Fe2Rh5Pd (I4/mmm, #139) was studied in r2SCAN meta-GGA, where its elastic constant (C11) equals 413 GPa, its elastic constant (C12) equals 107 GPa, its elastic constant (C13) equals 189 GPa, its elastic constant (C33) equals 330 GPa, its elastic constant (C44) equals 160 GPa and its elastic constant (C66) equals 80.6 GPa. YRhIrGe2 (I-4m2, #119) was studied in r2SCAN meta-GGA, where its elastic constant (C11) equals 255 GPa, its elastic constant (C12) equals 120 GPa, its elastic constant (C13) equals 102 GPa, its elastic constant (C33) equals 249 GPa, its elastic constant (C44) equals 75.4 GPa and its elastic constant (C66) equals 109 GPa. SrLa2Te4 (Cmcm, #63) was studied in r2SCAN+rVV10, where its elastic constant (C11) equals 73.8 GPa, its elastic constant (C12) equals 29.7 GPa, its elastic constant (C13) equals 24.8 GPa, its elastic constant (C22) equals 56.8 GPa, its elastic constant (C23) equals 33.4 GPa and its elastic constant (C33) equals 59.2 GPa. Within r2SCAN meta-GGA, TiZnInGa (Pmmm) is found to have an elastic constant (C44) of 65.3 GPa, an elastic constant (C55) of 63.0 GPa and an elastic constant (C66) of 55.3 GPa.